Formula & System & Method & Remark & Adsorbate formation energy averaged over the layer, 4.5 nm⁻², with chemical potentials set by Zr(s), CH$_{4}$(g) and H$_{2}$(g) [eV] \\
\hline
adlayer of ZrCp on Al-terminated D023-ZrAl3(110) & surface cell area 2.45 nm² & RPBE//rev-vdW-DF2 & not checked against measurements; at best metastable in rev-vdW-DF2; a forced packing, past saturation & 5.91 \\